Simulation summary

Crystal; Symmetry; System; Method; Remark; Result
LaCrOSe2; C2/m; Pt substituting for Cr (12-fold site), 1 in 6; DFT-PBEsol; -; "density of states within about 0.4 eV of the Fermi level 0.190 states/eV per atom; spin polarisation near the Fermi level 5.94 %; net spin moment of the cell 15.48 μB; largest spin moment on one atom 2.885 μB"
GaZnCa₆; I4/mmm; (100)-oriented surface, 10.5 Å thick film; DFT (LDA); doubtful; density of states within about 0.2 eV of the Fermi level 0.903 states/eV per atom
GaInTeS; Ima2; -; MS1; doubtful: the cell and its end members may not have kept one structure; energy of mixing from InGaTe2 and InGaS2 in the I4/mcm structure 19.23 meV/atom
GaCu₂BSe₃S; Pm; -; hybrid DFT (HSE06); -; calculated band gap 0.4 eV
FeRuLa₂Si₄; Amm2; (010)-oriented surface, 10.5 Å thick film; hybrid DFT (HSE06); -; "density of states within about 0.2 eV of the Fermi level 0.302 states/eV per atom; spin polarisation near the Fermi level 7.75 %; largest spin moment on one atom 2.552 μB"
BaCaMgMoO6; F-43m; -; DFT-PBEsol; -; volume 12 Å³/atom
Heusler AlFe₂Mn; -; (110)-oriented surface, 4.0 Å thick film; r2SCAN+rVV10; "not the ground state; doubtful: it includes the strain energy of another functional's geometry"; surface energy 2.5 J/m2
ZnCdMg₆O₈; C2/m; N incorporated on the O sublattice (N_O) (site 3 of 4), 6.25% N-doped; DFT (r2SCAN); -; "lattice constant a 20.03 Å; lattice constant b 3.021 Å; lattice constant c 5.256 Å; mean distance from the doped site to its 6 nearest neighbours 2.184 Å; change in volume per atom 0.614 %"